First-principles data

Q: What does DFT-r2SCAN give for a sheet of Hf3ZrSe8 (+1.5% uniaxial strain along a shortest lattice vector)?
A: The calculated smallest direct gap is 0.918 eV.